## F at the Σ19 (116)[1-10] symmetric tilt grain boundary in bcc Mo, 1.63 solute atoms per nm²
r2SCAN meta-GGA results
remark: this method missed its lab check
segregation energy from its most stable site in bulk Mo (negative if bound) (most stable site): -3.15 eV